S on Si's site next to interstitial O in diamond cubic Si (Fd-3m) (net spin 0 μB at charge +2 and 1 μB at charge +1) was studied in DD-r²SCAN (remark: such values missed their lab check), where its vertical emission energy if radiative (electron capture at charge +2) equals 0.61 eV, its vertical photoionization energy (electron release from charge +1) equals 1.00 eV, its vertical emission energy if radiative (hole capture at charge +1) equals 0.15 eV and its vertical photoionization energy (hole release from charge +2) equals 0.54 eV.
The H–Mg complex (Hᵢ–Mg_Hf) in monoclinic HfO₂ (P2₁/c, #14) (total magnetic moment 1 μB for q = -2 and 0 μB for q = -3, metastable configuration at q = -2) was studied in HISS (remark: one charge is never the lowest (negative U); the pair isn't bound at some charges; the host also self-traps holes; such values missed their lab check), where its vertical emission energy if radiative (hole capture at charge -3) equals 1.81 eV.
Within hybrid DFT (HSE06), a K-for-Al substitution (KAl) in wurtzite AlN (P6₃mc, #186) (N↑ − N↓ equivalent to 0 μB at q = +2 and 1 μB at q = +1) (remark: the spin is unsure; may be a broken-symmetry spin state; such energies were too low in their lab check) is found to have a vertical emission energy if radiative (electron capture at charge +2) of 4.27 eV and a vertical photoionization energy (hole release from charge +2) of 1.33 eV.
A Fe-for-Sn substitution (FeSn) in rutile SnO₂ (P4₂/mnm, #136) (N↑ − N↓ equivalent to 4 μB at q = 0 and 5 μB at q = -1) was studied in HISS (remark: such values missed their lab check), where its vertical emission energy if radiative (electron capture at charge 0) equals 1.85 eV, its vertical photoionization energy (electron release from charge -1) equals 3.87 eV, its vertical emission energy if radiative (hole capture at charge -1) equals 0.18 eV and its vertical photoionization energy (hole release from charge 0) equals 2.20 eV.
Within DFT (r2SCAN), a Ta-for-Ga substitution (TaGa) in beta-Ga₂O₃ (6-fold O-coordinated Ga site, mean distance 2.00 Å, total magnetic moment 0 μB for q = +2 and 1 μB for q = +1) (remark: one charge would lose its carrier to a band; the host also self-traps holes; such energies were too low in their lab check) is found to have a vertical emission energy if radiative (hole capture at charge +1) of 2.11 eV.
A N-for-O substitution (NO) in anatase (TiO₂) (N↑ − N↓ equivalent to 1 μB at q = 0 and 0 μB at q = -1) was studied in HISS (remark: one charge is never the lowest (negative U); such values missed their lab check), where its vertical emission energy if radiative (electron capture at charge 0) equals 0.77 eV and its vertical photoionization energy (electron release from charge -1) equals 3.39 eV.
A Te-for-O substitution (TeO) in cubic In₂O₃ (total magnetic moment 1 μB for q = +3 and 0 μB for q = +2, metastable configuration at q = +3) was studied in DFT (r2SCAN) (remark: it has rearranged away from the named sites; one charge is never the lowest (negative U); such energies were too low in their lab check), where its vertical emission energy if radiative (electron capture at charge +3) equals 0.60 eV.
Within hybrid DFT (HSE06), Mg on Al's site in rhombohedral LaAlO3 (R-3c) (net spin 1 μB at charge 0 and 0 μB at charge -1) (remark: such energies were too low in their lab check) is found to have a vertical emission energy if radiative (electron capture at charge 0) of 3.91 eV and a vertical photoionization energy (hole release from charge 0) of 1.56 eV.
B on Si's site next to interstitial Cu in α-quartz SiO2 (P3221) (net spin 1 μB at charge -1 and 0 μB at charge -2, in a metastable form at charge -1) was studied in HISS (remark: it has rearranged away from the named sites; one charge is never the lowest (negative U); such values missed their lab check), where its vertical emission energy if radiative (electron capture at charge -1) equals 2.31 eV, its vertical photoionization energy (electron release from charge -2) equals 4.69 eV, its vertical emission energy if radiative (hole capture at charge -2) equals 4.29 eV and its vertical photoionization energy (hole release from charge -1) equals 6.67 eV.
Interstitial C in monoclinic ZrO2 (P21/c) (net spin 0 μB at charge 0 and 1 μB at charge -1, in a metastable form at charge 0) was studied in DD-r²SCAN (remark: one charge is never the lowest (negative U); a lower electronic state was found; such values missed their lab check), where its vertical emission energy if radiative (electron capture at charge 0) equals 0.56 eV and its vertical photoionization energy (electron release from charge -1) equals 3.54 eV.
Within DD-r²SCAN, Zn on Ge's site in rutile GeO2 (P42/mnm) (net spin 1 μB at charge -1 and 0 μB at charge -2) (remark: such values missed their lab check) is found to have a vertical emission energy if radiative (electron capture at charge -1) of 2.75 eV, a vertical photoionization energy (electron release from charge -2) of 4.27 eV, a vertical emission energy if radiative (hole capture at charge -2) of 0.73 eV and a vertical photoionization energy (hole release from charge -1) of 2.24 eV.
Co on La's site in hexagonal La2O3 (P-3m1) (net spin 6 μB at charge +2 and 5 μB at charge +1) was studied in hybrid DFT (HSE06) (remark: the same atoms are lower as another defect; the spin is unsure; such energies were too low in their lab check), where its vertical emission energy if radiative (electron capture at charge +2) equals 3.47 eV.
Within DFT (r2SCAN), the H–Ta complex (Hᵢ–Ta_Hf) in ZrHfO₄ (Pc, #7) (total magnetic moment 1 μB for q = -1 and 0 μB for q = -2, metastable configuration at q = -2) (remark: the host also self-traps holes; such energies were too low in their lab check) is found to have a vertical emission energy if radiative (hole capture at charge -2) of 3.13 eV.
Within HISS, Nb on C's site in C (Fd-3m) (net spin 1 μB at charge 0 and 2 μB at charge -1) (remark: such values missed their lab check) is found to have a vertical emission energy if radiative (electron capture at charge 0) of 1.83 eV, a vertical photoionization energy (electron release from charge -1) of 1.94 eV, a vertical emission energy if radiative (hole capture at charge -1) of 4.08 eV and a vertical photoionization energy (hole release from charge 0) of 4.19 eV.
A Sc monovacancy (VSc) in C-type Sc₂O₃ (6-fold O-coordinated Sc site, mean distance 2.12 Å, total magnetic moment 1 μB for q = +2 and 0 μB for q = +1) was studied in DD-r²SCAN (remark: the same atoms are lower as another defect; the spin is unsure; may be a broken-symmetry spin state; such values missed their lab check), where its vertical emission energy if radiative (electron capture at charge +2) equals 4.06 eV, its vertical photoionization energy (electron release from charge +1) equals 6.68 eV and its vertical photoionization energy (hole release from charge +2) equals 2.65 eV.
Within HISS, Cl on C's site in 3C-SiC (F-43m) (net spin 0 μB at charge +3 and 1 μB at charge +2) (remark: such values missed their lab check) is found to have a vertical emission energy if radiative (electron capture at charge +3) of 0.71 eV, a vertical photoionization energy (electron release from charge +2) of 0.98 eV, a vertical emission energy if radiative (hole capture at charge +2) of 1.77 eV and a vertical photoionization energy (hole release from charge +3) of 2.05 eV.